Simulation summary

crystal & space group & case & method & result \\
\hline
Sm3RhO7 & Cmcm & - & r2SCAN meta-GGA & formation energy -2.82 eV per atom \\
Sr(N3)F(11-22) surface & P-6m2 & - & r2SCAN meta-GGA & surface energy 0.36 J/m² \\
Na3TlF6 & P31c & - & HSE06 hybrid DFT & calculated band gap 5.48 eV \\
ZnBe4S5 & I-4 & temperature: 300 & r2SCAN meta-GGA & lattice thermal conductivity along c at 300 K by the Boltzmann equation in r2SCAN 29.50 W/(m K) \\
Sc2PbC & R-3m & spin-orbit: if heavy & the bands' velocities (r²SCAN, with PBEsol's spin-orbit correction) & plasma energy in r2SCAN, with any correction for spin-orbit coupling 4.46 eV \\
GaVO4 (gallium vanadate) & C2/m & - & r²SCAN+U & density 4.52 g/cm³; energy above competing phases 22 meV/atom \\
SrCa2 & Fd-3m & - & r2SCAN meta-GGA & volume 49.5 Å³ per atom \\
Zn8Si18O41(BO3)2 & C2 & - & r2SCAN meta-GGA & density 2.88 g/cm³; energy above competing phases 32 meV/atom \\